Calculated properties

AuSe2Br6 (space group P-1) was studied in r2SCAN+rVV10, where its energy above hull equals 42 meV/atom, its cohesive energy equals 2.14 eV/atom, its density equals 5.02 g/cm³ and its formation energy with spin-orbit coupling equals -0.120 eV/atom.

Within r²SCAN, Mg2PdPt3Si4 (space group No. 115) is found to have a colour CIELAB (L*) of 80, a colour CIELAB (a*) of -2, a colour CIELAB (b*) of 4 and a colour CIELAB (C*) of 4.

Within r²SCAN, Ca2Zn4Ga3Si (space group P-4m2) is found to have an electrons per atom (filled shells, Si 3p) of 3.4 and a band centre from the Fermi level (filled shells, Si 3p) of -3.37 eV.

CaPtSi (space group No. 62) was studied in r²SCAN, where its states at the Fermi level per eV per atom of its element (Ca 3d) equals 0.32, its states at the Fermi level per eV per atom of its element (Pt 5d) equals 0.25 and its states at the Fermi level per eV per atom of its element (Si 3p) equals 0.56.

Ba5PbS6 (space group C2/m) was studied in r2SCAN+rVV10, where its elastic constant (C11) equals 81.7 GPa, its elastic constant (C12) equals 27.0 GPa, its elastic constant (C13) equals 36.7 GPa, its elastic constant (C22) equals 81.5 GPa, its elastic constant (C23) equals 36.7 GPa and its elastic constant (C33) equals 72.0 GPa.

Cs6OsP4 (space group No. 186) was studied in r2SCAN+rVV10, where its mean Bader basin volume (Cs) equals 42.1 Å³, its mean Bader basin volume (Os) equals 21.1 Å³ and its mean Bader basin volume (P) equals 36.9 Å³.

Ti3Zn3C (space group No. 227) was studied in r²SCAN, where its nearest neighbours (Ti–C) equals 2.14 Å and its nearest neighbours (Zn–Zn) equals 2.49 Å.

Within r²SCAN, Fe4RhIr (space group No. 12) is found to have a resistivity times mean free path along worst axis of 12.9 ×10⁻¹⁶ Ω m² and a spin polarisation of current of 47 %.

Within r²SCAN, LaYGe2 (space group No. 38) is found to have a wavelength (dip in reflectance) of 740 nm and a reflectance (dip in reflectance) of 41 %.

Within r²SCAN, Nb4Ru5Al (space group P4/mmm) is found to have a permittivity at 633 nm (ε1) of 15 and a permittivity at 633 nm (ε2) of 28.

Within HSE, C14H12O5 (space group No. 2) is found to have a theoretical least direct gap of 3.61 eV and a theoretical band gap with spin-orbit coupling of 3.56 eV.

Within r2SCAN+rVV10, Na4BaBi2 (space group No. 166) is found to have a theoretical band gap of 0.7 eV.

AlC3NS2Cl5 (space group No. 2) was studied in r2SCAN+rVV10, where its mean Bader basin volume (Al) equals 4.5 Å³, its mean Bader basin volume (C) equals 9.1 Å³, its mean Bader basin volume (N) equals 15.1 Å³, its mean Bader basin volume (S) equals 20.5 Å³ and its mean Bader basin volume (Cl) equals 32.7 Å³.

Within r²SCAN, Li2AuSb (space group No. 216) is found to have a unscreened plasma energy of free electrons of 1.58 eV, a lowest plasmon of 13.14 eV, a sunlight absorbed by an opaque piece of 56 %, a daylight through a 10 nm film of 32 % and a mean interband ε2 from 800 to 2500 nm of 20.

VFe2Ni9 (space group No. 123) was studied in r²SCAN, where its mean Bader basin volume (V) equals 9.0 Å³, its mean Bader basin volume (Fe) equals 10.1 Å³ and its mean Bader basin volume (Ni) equals 11.2 Å³.

Pd5In2Bi (space group No. 139) was studied in r²SCAN, where its interband ε2 (3 eV) equals 9.3 and its interband ε2 (5 eV) equals 7.6.